Calculated properties

formula	symmetry	system	method	remark	result
Ru	P63/mmc	solute Sn on the (0001) surface, unreconstructed, with the A step (close-packed, with a square microfacet), on the vicinal (01-19) surface with terraces 10.5 Å wide on average, between A and B steps in turn, one Sn per 8.1 Å of step, with Sn as an adatom on the terrace, in an hcp hollow	PBEsol	converged only to about 0.04 eV	work function change relative to the clean surface -0.09 eV
Hf(HN(CH₃)₂)(NH) adsorbed on Hf/N-terminated HfN(100)	-	-	rev-vdW-DF2	this method missed its lab check; the program warned about an electronic state	ΔE_form (ref. Hf(s), CH₄(g), NH₃(g), H₂(g)) 0.61 eV
two-atom system of uncharged B and K in free space	-	lowest electronic state found, relative to the separated-atom limit	scalar-relativistic CCSD(T)	not checked against measurements	E_int at R = 1.3 Å 9.243 eV; E_int at R = 1.4 Å 6.719 eV; E_int at R = 1.5 Å 4.948 eV; E_int at R = 1.6 Å 3.608 eV; E_int at R = 1.8 Å 1.693 eV; E_int at R = 2 Å 0.492 eV
charge-compensated Lu-doped tetragonal Hf₀.₅Zr₀.₅O₂ (P42/nmc) with Lu on 6.25% of cation sites and vacancies on 1.56% of O sites	-	Hf₁₅Zr₁₅Lu₂O₆₃ SQS supercell, one configuration, matched to the polar phase's (111) plane at -2% biaxial strain, own lowest-energy orientation	r²SCAN+rVV10	the tetragonal cell is distorted, and is tetragonal only on average	Lu effective coordination number 7.5; average first-shell bond length of Lu 2.277 Å; Hf effective coordination number 6.6; average first-shell bond length of Hf 2.125 Å; Zr effective coordination number 6.7; average first-shell bond length of Zr 2.153 Å
amorphous SiO₂ capacitor with Mo(110) electrodes and 1.8 excess O atoms per nm²	-	O atom (bonded to 2 Si at 1.62 to 1.66 Å with an angle of 123°; 3.6 Å into the amorphous SiO2 from the electrode's outer plane) in a stack	LAK ΔSCF on r²SCAN geometries	atoms' shifts narrowly missed their lab check; one small model of the interface; the stack has a lower, rebuilt form; the oxide's binding energies are probably too high	O 1s core-level binding energy referenced to E_F and calibrated against one experimental peak 531.95 eV
OH-terminated α-Al₂O₃(0001) with terminal and bridging OH densities of 5.1 and 5.1 nm⁻², respectively	-	surface Al atom (bonded to 4 O; 1.7 Å below the surface's top heavy atom; one of 7 alike)	r²SCAN ΔSCF on r²SCAN+rVV10 geometries	its calibration, in a metal, may not carry over	aluminum 2p3/2 ionisation energy referred to the vacuum level and calibrated against one measured line 79.44 eV
4H-SiC	P6₃mc	silicon-site nickel (NiSi), polytype 4H, Si h-site, defect charge -1, spin 2S = 3, no carrier-phonon scattering, orientational average	HSE06 (partly with r²SCAN force constants) + T-matrix and Boltzmann transport	the same calculation in r2SCAN missed its lab check on dopants that give free carriers; the defect's scattering is probably a little low; leaves out scattering by the defect's spin or reorientation; from a small supercell, whose images affect the defect strongly	defect concentration n_d that lowers κ_L by 10% at 300 K 4.6e+18 cm⁻³; defect concentration n_d that lowers κ_L by 50% at 300 K 9.9e+19 cm⁻³
amorphous Si3N4 with 4.3 F and 4.3 NH per nm²	-	band of the Si-F stretch of F bonded to Si (mixed with the Si-N stretch of NH bonded to two Si; motion of the slab's own bonds; the higher in wavenumber of 2 such; 2 modes per cell), 1.2 nm² cell	rev-vdW-DF2	such values missed their lab check in r2SCAN+rVV10; one small patch, and a learned potential made the glass	intensity-weighted harmonic frequency ΣI_iω_i/ΣI_i 902 cm^-1
In/Nb co-substituted Pca2₁ HfO₂ (In on 6.25% of cation sites, Nb on 6.25% of cation sites)	-	no applied stress, random alloy modelled by one Hf₂₈In₂Nb₂O₆₄ SQS, single-domain, axis convention: 1 the longest axis, 3 parallel to P on the fluorite-referenced branch	r²SCAN+rVV10	not checked against measurements	piezoelectric coefficient e33 -1.43 C/m2; piezoelectric coefficient e31 -1.87 C/m2; piezoelectric coefficient e32 -1.49 C/m2; piezoelectric coefficient e15 -0.27 C/m2; piezoelectric coefficient e24 0.66 C/m2
Pt	Fm-3m	free-standing 0.39 nm thick (100) film, 2 atomic layers	RPBE on rescaled PBEsol geometries	this method missed its lab check on elements' work functions	workfunction ϕ 5.56 eV
amorphous In-Ga-Zn oxide (In:Ga:Zn = 5:1:3)	-	O atom (bonded to 2 In and 1 Ga; to 3 In and 1 Ga without the defect; 2.78 Å from the defect) at interstitial H (charge -1; as a hydroxyl; nearest metals Ga at 2.4 Å, In at 2.4 Å, In at 2.7 Å, Ga at 2.9 Å and In at 2.9 Å)	HSE06 on r²SCAN geometries	such values missed their lab check; a learned potential made the glass; the structure isn't a minimum in HSE06; metals trap two of the electrons, and in HSE06 such forms are almost never as stable as charge +1; includes a lasting rearrangement of the glass	C_Q(¹⁷O) 5.45 MHz
Si₂N₂O	Cmc2₁	vacancy-carbon pair (VO–CN), charge +2, spin 1/2, about C1 symmetry, nucleus: N with 3 Si at 1.71 to 1.74 Å, 2.84 Å from the atom with the most spin	r²SCAN on HSE06 geometries	-	C_Q(¹⁴N) -2.01 MHz; integrated spin magnetization in the atom's Voronoi volume 0.034 electrons
SiGe (space group F-43m) doped with 8.7×10²⁰ cm⁻³ B occupying 3.7% of the Ge sublattice	-	periodically doped ordered alloy, neutral impurities, r2SCAN cell parameters from before doping, excluding SOC	LAK on r²SCAN geometries	not checked against measurements	VBM position above E_F in the charged, jellium-compensated undoped cell with the same hole count 0.320 eV
wurtzite GaN with In on 8.33% of the cation sites	-	(0001) film at -2% biaxial strain, one quasi-random Ga44In4N48 cell	LDA	not checked against measurements	k_t² 1.0 %
zinc blende ZnO with Cd on 33.3% of the cation sites	-	stress-free, one quasi-random Zn32Cd16O48 cell	LDA	not checked against measurements	a lattice parameter 4.648 Å
amorphous-phase InGaZnO₄	-	O atom (of a hydroxyl; neighbours In at 2.14 Å (which has 6 O), Zn at 2.21 Å (6 O); H at 0.981 Å; 0.98 Å from the defect) at interstitial H (charge +1; as a hydroxyl; nearest metals Zn at 2.5 Å, Zn at 2.5 Å, In at 2.6 Å, In at 2.8 Å and In at 3.1 Å)	HSE06 on r²SCAN geometries	such values missed their lab check; a learned potential made the glass; includes a lasting rearrangement of the glass	C_Q(¹⁷O) 6.41 MHz; η_Q 0.70
aqueous hydrolysis of the silicon model compound Si(OH)₃-SiH₃ at the Si-Si bond	-	associative reaction in pure water with 4 more waters included explicitly	ωB97M-V/SMD//B3LYP-D4	this method missed its lab check	Gibbs energy change ΔG for forming the prereaction complex from the separated reactants at 25 °C 12.5 kJ/mol; ΔG(separated reactants → intermediate adduct) at 25 °C 52.4 kJ/mol; ΔG‡ of TS2 for Si–Si scission with 2 H transfers at 25 °C, measured from the separated reactants 92.8 kJ/mol; G_rel of the product complex (25 °C, reference: infinitely separated reactants) -98.6 kJ/mol
Si(100)-(2×1), with one F on each dimer atom	-	C atom (in C5H13AlO; bonded to 3 H and Al; one of 2 alike) of reacted AlMe2(OiPr) (turned into C5H13AlFO (with F from the slab, on Si)), coverage 0.85 per nm²	r²SCAN on r²SCAN+rVV10 geometries	other products may be lower	ground-state partial charge on C from Bader analysis -0.78 e; Q_Bader of C (final state, incl. core-hole charge) -1.35 e; number of electrons gained by the adsorbate on core-hole formation from Bader analysis, which overestimates the charge transfer 0.10
reactant complex of the gas-phase abstraction Ir(MeCp)(chd) + O → Ir(cyclo[C(CH2)CHCHCHCH])(chd) + OH	-	triplet; chd: 1,3-cyclohexadiene	ωB97M-V//ωB97X-D3(BJ)	not checked against measurements	enthalpy relative to the separated reactants at 298 K -111.5 kJ/mol
PtSi(011) slab with one B atom substituted at the Pt site 1.0 Å below its Si-terminated surface	-	lattice parameters b < a < c	rev-vdW-DF2	this method missed its lab check on pure metals; a host atom moved far off its site	E_form(B_Pt) with respect to BH₃(g) − 3/2 H₂(g) and solid Pt 1.29 eV; segregation energy ΔE_seg referenced to a like site 4.0 Å beneath the surface (negative values favour this site) -0.12 eV
Sn replacing Si at the (011) twin boundary of C54-type TiSi₂	-	0.88 solute atoms per square nanometre, a-axis shortest, c-axis longest	LAK + Landauer transport	the same calculation in r2SCAN missed its lab check on pure metals' clean boundaries; may not be converged	Δγ_GB (specific resistance change from the clean GB) 0.028 fΩ m²; RA product 0.842 fΩ m²; electron reflection coefficient R (mean) 34.1 %; areal Landauer conductance 0.4053 ×10¹⁵ S/m²
Hf₂PbC	P6₃/mmc	r2SCAN-relaxed structure	PBEsol	-	ρλ along the a axis at constant λ 10.2 ×10⁻¹⁶ Ω m²; ρ₀λ product along c (constant mean free path approximation) 37.0 ×10⁻¹⁶ Ω m²; ρ_0λ from the directionally averaged conductivity in the constant-mean-free-path approximation 13.4 ×10⁻¹⁶ Ω m²
L12 ZrIr3	Pm-3m	r2SCAN structure	PBEsol + Boltzmann transport with a constant relaxation time	the same calculation in r2SCAN missed its lab check on Hall coefficients for a constant mean free path	ordinary R_H (295 K, B → 0) 2.03 ×10⁻¹⁰ m³/C
gaseous CI	-	name: iodomethylidyne radical	ωB97M-V//ωB97X-D3(BJ)	-	weight of C-centered 2p orbitals in the vertical-ionization hole orbital 74 %; weight of I-centered 5p orbitals in the vertical-ionization hole orbital 23 %; r_rms (ionized orbital, vertical ionization) 1.5 Å